DFT results

When Pb2Bi2O2S3 (C2/m) is calculated with HSE06 hybrid DFT, the calculated minimum direct band gap is 1.78 eV.